clean (110) surface of In0.5Ga0.5As, surface As atom (bonded to H, 2 Ga and In; 0.6 Å below the adsorbate-free surface's top heavy atom) beside reacted HBr (split into Br (on In) and H (on As)), coverage 0.69 per nm²
functional: HSE06 ΔSCF on r2SCAN+rVV10 geometries
remark: its lab check passed, but had no case like this; the alloy is an ordered stand-in; other products may be lower
As 3d5/2 chemical shift referenced to the substrate's own As 3d5/2 line: 0.74 eV